Compound & Case & Functional & Remark & Core-level C 1s binding-energy shift (relative to C bonded to 3 H and C in gaseous Sr(C5Me5)2) [eV] \\
\hline
(101) face of alpha-cristobalite SiO$_2$ carrying 4.9 hydroxyls per square nanometre as single silanols & C atom (in C10H16, which has no bond to the surface; bonded to 3 H and C; one of 5 alike) of reacted Sr(C5Me5)2 (split into C10H15Sr (on O) and C10H16 (with H from the slab, with no bond to the surface)), 0.61 nm⁻² coverage & HSE06 ΔSCF on r²SCAN+rVV10 geometries & not checked against measurements; other products may be lower & 0.12 \\